First-principles data

crystal  system  functional  length of the new Si-Ga bond in the product [Å]  length of the new Si-As bond in the product [Å]
clean GaAs(001)(2×4)-β2  reaction Si2H6(g) → SiH3* + SiH3* (dissociative adsorption; SiH3 goes to the Ga atom and SiH3 to the As atom) at a threefold atom at the trench's edge and the dimer atom that it bears (bare Ga and bare As), 2.55 nm² surface cell  r2SCAN+rVV10  2.39  2.35